When substitutional Sr on the Hf site (Sr_Hf) in baddeleyite-type HfO2 (net spin 2 μB at charge +2 and 1 μB at charge +1, in a metastable form at charge +2) is calculated with r²SCAN (remark: one charge would lose its carrier to a band; depends on the cell's size; such energies were too low in their lab check), the vertical PL energy, conduction band electron captured by the defect at q = +2 is 4.43 eV.